diamond-cubic Ge in Fd-3m, Bi on Ge's site next to C on Ge's site, in its lowest form at each charge / HSE / (1+/0) donor level above the valence band 0.41 eV / pressure coefficient of the (+1/0) transition level relative to the valence band maximum 15 meV/GPa / pressure coefficient of the energy separation from the (+1/0) level up to the CBM 36 meV/GPa